First-principles data

Silicon-vacancy-assisted migration of silicon-site phosphorus in MnP-type nickel monosilicide (path: the lowest for long-range travel) was studied in RPBE (remark: a rival form or path lies close; not checked against measurements), where its ΔVm (> 0 if the migration barrier rises under compression) equals 5.5 Å3, its rate of change of the diffusion barrier with equibiaxial tensile strain in the (001) plane equals -72 meV/% and its strain coefficient of the migration energy under uniaxial tension along [100] equals -47 meV/%.
the reaction SiFI2* → SiFI* + I* on Si-terminated IrSi(011) (axes b < a < c) was studied in harmonic transition-state theory on optB88-vdW//rev-vdW-DF2 (remark: the same calculation in rev-vdW-DF2 missed its lab check on barriers; the saddle has no imaginary mode on a rigid slab), where its log10(kf/s⁻¹) at 200 °C equals 11.4, its log10(kf/s⁻¹) at 300 °C equals 11.5, its log10(kf/s⁻¹) at 400 °C equals 11.7 and its log10 of the reverse rate constant in s⁻¹ at 300 °C, per site at unit coverages equals 5.8.
The reaction MoF6 → MoF5* + F* (dissociative adsorption) on clean Ir(111) (A = 1.02 nm² per surface cell) was studied in r²SCAN+rVV10 (remark: other bonds change too), where its zero-point energy correction to the activation energy from the adsorbed state equals 0.01 eV, its zero-point energy correction to the transition-state energy relative to the separated reactants equals -0.01 eV and its zero-point vibrational energy (ZPVE) correction to the reaction energy of the product relative to the separated reactants equals -0.01 eV.
the rhodium (211) surface with adsorbed CO (in-plane cell area 1.07 nm²) was studied in optB88-vdW//rev-vdW-DF2, where its coverage-averaged adsorption energy at 0.9/nm², per adsorbate, negative when stable equals -2.11 eV, its coverage-averaged adsorption energy at 5.6/nm², per adsorbate, negative when stable equals -2.08 eV, its coverage-averaged adsorption energy at 7.5/nm², per adsorbate, negative when stable equals -2.03 eV, its coverage-averaged adsorption energy at 9.4/nm², per adsorbate, negative when stable equals -1.97 eV, its coverage-averaged adsorption energy at 11.2/nm², per adsorbate, negative when stable equals -1.87 eV and its coverage-averaged adsorption energy at 13.1/nm², per adsorbate, negative when stable equals -1.69 eV.
the aqueous cleavage of the P-O bond of PO(OH)2-OSi(OH)3 (a cluster model of phosphosilicate glass) by water (3 further explicit waters, in pure water, a second alternative to the lowest path found, dissociative path) was studied in PBE0-D3(BJ)/SMD//B3LYP-D4 (remark: this method missed its lab check; rough, as a constrained structure stands in for a saddle), where its activation free energy at 25 °C (largest rise from the reactants or any earlier minimum) equals 158.0 kJ mol⁻¹.
The reaction Ru(EtCp)2 → Ru(EtCp)* + EtCp* (Ru(EtCp)2 = bis(ethylcyclopentadienyl)ruthenium) at a full inhibitor layer of trichloro(propyl)silane (bound by Si(nPr)Cl3 → SiC3H7Cl2* + Cl*; 2.0 per nm²), less one molecule per cell, on clean Cu(111) (10 Pa gas pressure, 1.48 nm² cell) was studied in transition-state theory on rev-vdW-DF2//r²SCAN+rVV10 (remark: not checked against measurements; an unconfirmed saddle; the inhibitors move aside, over an unknown barrier; with estimated vibrations), where its log10 of the rate constant from the adsorbed state in s⁻¹ at 250 °C equals 3.0.
Within RPBE ΔSCF on r²SCAN+rVV10 geometries, a Hf atom (bonded to 4 O, and to W of the surface) of intact adsorbed Hf(OMe)4 on clean W(110) (at a coverage of 0.88/nm²) (remark: its lab check passed, but had no case like this; its calibration, in a metal, may not carry over; less sure for a transition metal in a compound) is found to have a Hf 4f7/2 binding energy (referenced to the Fermi level, calibrated to one measured line) of 14.96 eV.
Within HSE06 on r²SCAN+rVV10 geometries, monoclinic HfO2, space group P21/c, doped with barium (3.12% of cation sites) and containing 1.56% compensating oxygen vacancies (polar-phase (111) in-plane lattice, ε∥ = 0%, this phase in its lowest-energy epitaxial orientation, single quasirandom Hf31BaO63 supercell) (remark: not checked against measurements; the monoclinic phase is strongly distorted) is found to have a HOMO energy relative to the polar Pca2_1 film, anion-aligned of -0.02 eV and a conduction-band-minimum shift from the polar Pca21 film's value, anion-aligned of -0.05 eV.
Nb_Si in elemental silicon (Si) (charge 0, spin 1/2, about D2d symmetry, nucleus: Si with 3 Si at 2.34 to 2.35 Å and 1 Nb at 2.51 Å, 2.51 Å from the atom with the most spin, mean of 4 alike) was studied in HSE, where its integrated spin magnetization in the atom's Voronoi volume equals 0.013 electrons, its integrated s spin density inside the atomic PAW sphere equals -0.004 electrons, its Np↑ − Np↓ in the atom's PAW sphere equals -0.012 electrons and its integrated d spin density inside the atomic PAW sphere equals 0.005 electrons.
H2 adsorbed on bare NiAl(110) (0.92 nm² cell) was studied in RPBE//r²SCAN+rVV10 (remark: not checked against measurements), where its E_ads of the molecule (negative = bound) equals 0.29 eV.
TaF4 adsorbed on N-terminated ε-TaN(10-11) was studied in detailed balance with unit sticking on rev-vdW-DF2 (remark: this method missed its lab check on binding energies), where its log10 of the desorption rate constant in s⁻¹ at 200 °C equals -27.8, its log10 of the desorption rate constant in s⁻¹ at 300 °C equals -19.8 and its log10 of the desorption rate constant in s⁻¹ at 400 °C equals -14.1.
Within r²SCAN, In-doped wurtzite AlN with In on 8.33% of cation sites, confined to alternate (0001) planes (Al44In4N48 cell at its equilibrium lattice parameters) is found to have a static k value perpendicular to the c-axis at fixed strain of 8.11 and a clamped static relative permittivity along the c axis of 9.47.